Calculated properties

- low-density a-InGaZnO$_{4}$ model with ρ = 5.53 g·cm⁻³, O atom (bonded to 2 In, 1 Ga and 1 Zn; 2.93 Å from the defect) at an O vacancy holding two H (charge 0; as two H on metals; the missing O was bonded to 2 In and 2 Zn; nearest metals In at 2.0 Å, Zn at 2.2 Å, In at 2.3 Å, Zn at 2.5 Å and Zn at 3.5 Å): r²SCAN (remark: such values missed their lab check; a learned potential made the glass) oxygen-17 quadrupolar coupling C_Q -4.06 MHz, asymmetry η$_{Q}$ of the quadrupole coupling tensor 0.55